Calculated properties

a mean-field microkinetic model on r2SCAN+rVV10//rev-vdW-DF2 (worse than guessing on published processes) gives thermal ALD of TiAl on Al-terminated γ-TiAl(110) from TiBr4, then AlH3(N(CH3)3) (doses: 10 Pa for 2 s then 100 Pa for 10 s, with 5 s purges) (remark: this model missed its lab check; some by-products' volatility is assumed; the slab's lower magnetic state isn't used; the cycles deposit an excess of the co-reactant's metal, off the film's composition; the amount may depend on the film's assumed reach; the co-reactant alone keeps depositing its own metal) a net Al loading per cycle at T = 300 °C of 74 atoms/nm² and a net Ti loading per cycle at T = 300 °C of 1.4 atoms/nm².